According to r²SCAN, the Cr_Ga defect in beta-Ga₂O₃ (space group C2/m) (octahedral Ga site, charge +1, 2 unpaired electrons) has a d(Cr–O) to the closest O atom of 1.86 Å, a Cr–O stretching force constant for the nearest O atom of 8.2 eV/Å², a Cr–O distance (2nd to 3rd nearest O atoms) of 1.88 Å, a Cr–O stretching force constant for the 2nd to 3rd nearest O atoms of 5.2 eV/Å², a distance between Cr and its 4th closest O neighbour of 1.97 Å and a Cr–O stretching force constant for the 4th nearest O atom of 3.9 eV/Å².